Simulation summary

When the reaction [C4H9S]* + HfCl4 → Cl* + [C4H9S]HfCl3 at a full inhibitor layer of butanethiol (bound by BuSH + NH2* → C4H9S* + NH3; 3.8 per nm²) on aminated (001) surface of monoclinic HfO2 with bridging NH2 and OH densities of 3.8 and 3.8 nm⁻², respectively (supercell area 1.06 nm², p_gas = 10 Pa) is calculated with transition-state theory on HSE06-D3(BJ)//r²SCAN+rVV10 (remark: not checked against measurements; from a constrained structure, not a true saddle; in the adsorbed product the ligand only bridges to the surface; the constraint may raise the top; the slab has a lower form; with estimated vibrations), the log10 of the net turnover frequency in s⁻¹ at 150 °C, neglecting competing reactions is -8.1, the log10 of the net turnover frequency in s⁻¹ at 250 °C, neglecting competing reactions is -6.7 and the log10 of the net turnover frequency in s⁻¹ at 350 °C, neglecting competing reactions is -5.8.